When SnGeO2 (P4/nmm) is calculated with HSE06@PBE, the theoretical energy band gap is 1.5 eV.
When tin lead silicide (SnPbSi14) (P-42m) is calculated with GFN1-xTB (tight binding), the atomic volume is 23 Å³ per atom.
We ran PBEsol on copper zinc oxide (CuZn2O3) (C2) and found that its atomic volume is 12 Å³ per atom.
When tantalum tungsten carbide (TaWC2) (R-3m) (uniaxial strain ε = +3.6% along [0001]) is calculated with LDA, the N(E) within ~0.2 eV of EF is 0.392 states/eV per atom and the average electron speed at the Fermi level is 7.432 10⁵ m/s.